We ran r2SCAN on Lu<sub>3</sub>TlC<sub>2</sub> in P6<sub>3</sub>/mmc, #194 (remark: the magnetic order is undecided) and found that its magnetic moment is 0.17 μ_B/atom.